Y2Co2Cu (Immm), (001) facet, outermost layer Y, subsurface Co2Cu by DFT (r2SCAN) -> outward displacement of the outermost Y atoms relative to the slab centre -0.09 angstrom
BaFeF4 (Cmc2_1), (100) facet, outermost layer a half layer of BaFeF4, subsurface BaFeF4, from the bulk band edges by r2SCAN+U -> VBM depth below vacuum 3.9 eV
CaTi2O5 (Pbam), (100) surface, ending in 2 O over Ca and TiO2 by DFT (r2SCAN) -> E − E_VBM of occupied surface states 0.23 eV, mean in-plane tensile surface stress 0.2 N/m
ZnWO3F2 (Cmcm), H interstitial defect (H_i) by r2SCAN with HSE06 band edges -> (+/0) level relative to the valence band maximum 4.08 eV, (+/0) level's depth below the conduction band minimum 0.96 eV, (0/-) level relative to the valence band maximum 4.97 eV, (0/-) level's depth below the conduction band minimum 0.06 eV